Q: What does HSE12s give for AlIn3NPSb2 (Pm, monoclinic) (remark: doubtful: the cell and its end members may not have kept one structure)?
A: The E_mix (ref. In3AlP2Sb2 and In3AlN2Sb2, both Pm) is 77.85 meV atom⁻¹.